DFT results

Q: What does r²SCAN+rVV10 give for Rb2Pb(SeO3)2 (R-3m)?
A: The cell volume per atom is 19 Å3/atom.